crystal	case	theory	remark	result
a free-standing (011) film of 6 cation layers cut from polar orthorhombic (Pca21) Hf0.5Zr0.5O2	polar axis c, Hf and Zr in alternate planes, 1×2 cell, with 1 × (O²⁻ added on the positive face and O²⁻ taken off on the negative face) per 75 Å² cell	r2SCAN on r2SCAN+rVV10 geometries	not checked against measurements	γ_surf (mean of both faces) 1.6 J/m2; relative energy ΔE referenced to monoclinic P21/c bulk 689.3 meV per cation; energy of the uncleaved crystal above the bulk monoclinic phase (space group P21/c) 54.6 meV per cation; ΔE per added surface charge pair vs. the bare slab (ΔE < 0 is favorable) -2.166 eV; vacuum level step across the film (positive-polarization side minus negative-polarization side) 0.28 eV
a free-standing (001) film of 6 cation layers cut from tetragonal (P42/nmc) ZrO2	indexed on a 3.6 × 3.6 × 5.2 Å cell, at +1.5% biaxial strain, bare	one-shot HSE06 on r2SCAN+rVV10 orbitals and geometries	not checked against measurements; it may have no barrier to the lower form; only metastable	γ_surf (mean of both faces, relative to the equally strained crystal) 1.2 J/m2; total energy minus that of the strain-free bulk P21/c structure 457.1 meV per cation
vacuum-separated HfO2 (111) slab containing 5 cation planes and constructed from the non-centrosymmetric orthorhombic structure (space group Pca2_1)	polar axis c, with 1 × (F⁻ added on the positive face and O replaced by F on the negative face) per 45 Å² cell	r2SCAN+rVV10	not checked against measurements	γ_surf (mean of both faces, relative to the crystal and free HF and H2O at 0 K) 1.1 J/m2; total energy referenced to the monoclinic (P21/c) bulk crystal and isolated HF and H2O at T = 0 K 358.9 meV per cation; energy of the uncleaved crystal above the bulk monoclinic phase (space group P21/c) 44.8 meV per cation; energy change relative to the clean slab per surface charge pair added, with HF uptake and H2O release (negative if favourable) -3.603 eV; vacuum level step across the film (positive-polarization side minus negative-polarization side) 0.65 eV; Δ(E_vac − E_VBM) relative to the bare film (bulk VBM, mean of the two faces) 0.21 eV